Computed values

Within DFT-PBEsol, VHf₇ [P6̄m2] (in the Ti₇V lattice) is found to have an average distance from each atom to its closest neighbor of 2.775 Å and a mean Hf-site bond distance (CN = 12) of 2.858 Å.
SnTiMg₂O₆ [R3] (-3.6% (101̄0) biaxial strain, out-of-plane dimension fixed) was studied in DFT-PBEsol, where its average distance from each atom to its closest neighbor equals 1.928 Å, its shortest Sn–neighbor distance in the first coordination shell equals 1.976 Å and its largest Sn–ligand distance in the first coordination shell equals 2.151 Å.
A 2D form of In₆TeSSe₄ (in-plane uniaxial ε = +3.2%, ⊥ shortest lattice translation, other dimensions kept constant) was studied in DFT (r2SCAN), where its average distance from each atom to its closest neighbor equals 2.654 Å, its geometric thickness (center to center of the outermost atoms) equals 5.533 Å, its shortest S–neighbor distance in the first coordination shell equals 2.555 Å and its largest S–ligand distance in the first coordination shell equals 2.565 Å.
PbO [Pmn2₁] (in the SnO lattice) was studied in PBE+D3(BJ), where its average distance from each atom to its closest neighbor equals 2.255 Å.
ordered Ta₀.₅Nb₀.₅P₂ [Cm] (+3.6% uniaxial deformation along [100], cell otherwise fixed) was studied in DFT-PBEsol, where its average distance from each atom to its closest neighbor equals 2.480 Å, its shortest Nb–neighbor distance in the first coordination shell equals 2.570 Å and its largest Nb–ligand distance in the first coordination shell equals 3.246 Å.
TiVCN [P4/mmm] (+1.2% shear deformation between [001] and [110]) was studied in DFT (LDA), where its average distance from each atom to its closest neighbor equals 2.053 Å, its shortest Ti–neighbor distance in the first coordination shell equals 2.053 Å and its largest Ti–ligand distance in the first coordination shell equals 2.081 Å.
A 2D form of ordered Hf₀.₅Ti₀.₅SSe (strained -1.6% along both in-plane axes) was studied in DFT (r2SCAN), where its average distance from each atom to its closest neighbor equals 2.492 Å, its geometric thickness (center to center of the outermost atoms) equals 3.154 Å, its shortest Ti–neighbor distance in the first coordination shell equals 2.436 Å and its largest Ti–ligand distance in the first coordination shell equals 2.562 Å.
MgZnSi2O6 [Cm] (+1.5% biaxial strain in the (100) plane, other dimensions held) was studied in DFT-PBEsol, where its average distance from each atom to its closest neighbor equals 1.718 Å, its shortest Mg–neighbor distance in the first coordination shell equals 2.005 Å and its largest Mg–ligand distance in the first coordination shell equals 2.310 Å.
PdTiTe₄ [P2/m] (in the TiFeTe₄ lattice) was studied in rVV10, where its average distance from each atom to its closest neighbor equals 2.754 Å and its mean Pd-site bond distance (CN = 6) equals 2.758 Å.
Within DFT-PBEsol, Ta₃Zr₂C₅ [C2/m] (+2.25% (001) biaxial strain, out-of-plane dimension fixed) is found to have an average distance from each atom to its closest neighbor of 2.249 Å, a shortest C–neighbor distance in the first coordination shell of 2.228 Å and a largest C–ligand distance in the first coordination shell of 2.358 Å.
Within DFT-PBE, WCoSi [Amm2] (+1.6% uniaxial strain along [010], other dimensions held) is found to have an average distance from each atom to its closest neighbor of 2.426 Å, a shortest Co–neighbor distance in the first coordination shell of 2.261 Å and a largest Co–ligand distance in the first coordination shell of 2.818 Å.
C15 Fe₂Y (-4.5% (111) biaxial strain, out-of-plane dimension fixed) was studied in DFT-PBE, where its average distance from each atom to its closest neighbor equals 2.612 Å, its shortest Y–neighbor distance in the first coordination shell equals 2.886 Å and its largest Y–ligand distance in the first coordination shell equals 3.123 Å.